DFT results

La₂Co₃AuSi₄ (P4̄m2, tetragonal) was studied in r²SCAN, where its magnetic moment equals 0.3 μB/atom.

TiVO₄ (I4̄m2, tetragonal) was studied in LDA, where its magnetic moment equals 0.2 μB/atom.

Within LDA, WCo2 (Fd-3m) is found to have a magnetic moment of 0.0 μB/atom.

Gd₃CoPd₂Ga₃ (P6̄, hexagonal) was studied in PBE+U, where its magnetic moment equals 2.4 μB/atom.

Within PBE, Mn6Ni16Si7 (Fm-3m) is found to have a magnetic moment of 0.8 μB/atom.

Within PBE, Fe₁₂Ni₈B₆Sn₃ (Fm3̄m, cubic) is found to have a magnetic moment of 0.8 μB/atom.

Within r2SCAN+rVV10, Fe₃Rh (Fm3̄m, cubic) is found to have a magnetic moment of 2.4 μB/atom. When Fe0.75Rh0.25 (alloy) is measured, the saturation moment per atom is 2.39 μB (0 K).

Cs₄MnAs₂Cl₁₂ (R3̄m, rhombohedral) (uniaxial strain ∥ [11̄00]: +1.5%, transverse dimensions constant) was studied in PBE, where its magnetic moment equals 0.3 μB/atom.